Within r2SCAN, GaRu4Ta3 (P4/mmm, #123) is found to have a states at Fermi level with spin-orbit coupling of 0.75 per eV per atom. C18H34N4O6 (P-1) was studied in r²SCAN+rVV10, where its electrons per atom (filled shells, N 2p) equals 3.8 and its band centre from the valence band top (filled shells, N 2p) equals -5.86 eV. Within r²SCAN with spin–orbit coupling, Y3Co2Ni (P4/mmm) is found to have an orbital moments (spins along c, Co) of 0.050 μB, an orbital moments (spins along c, Ni) of 0.003 μB, an orbital moments (spins along a, Co) of 0.052 μB and an orbital moments (spins along a, Ni) of 0.015 μB. RuSrO4 (I4_1/a, #88) was studied in r2SCAN, where its gap slope with pressure equals -5.5 meV/GPa, its theoretical gap slope with log volume equals 0.40 eV, its theoretical least direct gap slope with log volume equals 0.19 eV, its log moment slope with log volume equals 0.08 and its hydrostatic bulk modulus equals 72.7 GPa. Mg5Y2Ca (I4/mmm, #139) was studied in r2SCAN, where its magnetic moment equals 0.0 μB/atom. PtPd8Ge2 (C2/m, #12) was studied in r2SCAN, where its formation energy equals -0.3 eV/atom. Within r²SCAN+rVV10, SnRbPS4 (P2_1/m, #11) is found to have a formation energy of -0.7 eV/atom. Within r2SCAN, SrIrSi (P213) is found to have an electrons per atom (filled shells, Ir 5d) of 8.4, a band centre from the Fermi level (filled shells, Ir 5d) of -2.57 eV, an electrons per atom (filled shells, Si 3p) of 3.1 and a band centre from the Fermi level (filled shells, Si 3p) of -3.16 eV. CdHfO3 (Pnma) was studied in r2SCAN, where its mean Bader basin volume (Cd) equals 14.2 Å³, its mean Bader basin volume (Hf) equals 9.8 Å³ and its mean Bader basin volume (O) equals 12.7 Å³. Within r²SCAN+rVV10, Sc6C2I11 (P-1, #2) is found to have an electron density of states mass of 11 m_e, an effective density of conduction states at 300 K of 8.7e+20 per cm³, a distance to the next conduction band of its spin of 0.00 eV, a hole density of states mass of 12 m_e, an effective density of valence states at 300 K of 1.1e+21 per cm³ and a distance to the next valence band of its spin of 0.00 eV. Within r2SCAN, IrLaSiP (P4/nmm, #129) is found to have an electrons per atom (filled shells, La 5d) of 2.0, an electrons per atom (filled shells, La 4f) of 0.2, a band centre from the Fermi level (filled shells, La 4f) of -2.00 eV, an electrons per atom (filled shells, Ir 5d) of 8.1, a band centre from the Fermi level (filled shells, Ir 5d) of -3.64 eV and an electrons per atom (filled shells, Si 3p) of 2.7. ErPm2Tl3Te6 (C2/m, #12) was studied in r²SCAN+rVV10, where its mean Bader basin volume (Tl) equals 32.0 Å³, its mean Bader basin volume (Pm) equals 20.8 Å³, its mean Bader basin volume (Er) equals 17.2 Å³ and its mean Bader basin volume (Te) equals 43.8 Å³. MnZnTe2 (R3m, #160) was studied in r²SCAN+rVV10, where its volume equals 29 Å³/atom. Au6CuPd (P4/mmm, #123) was studied in r2SCAN, where its mean Bader basin volume (Pd) equals 15.3 Å³, its mean Bader basin volume (Cu) equals 11.4 Å³ and its mean Bader basin volume (Au) equals 17.5 Å³. KFrF4 (C2/c, #15) was studied in r2SCAN, where its sizes of spin moments (with spin-orbit coupling, F) equals 0.47 μB. Within r²SCAN+U, KCe2Br7 (Cmmm) is found to have an electron mass (along c) of 44 m_e.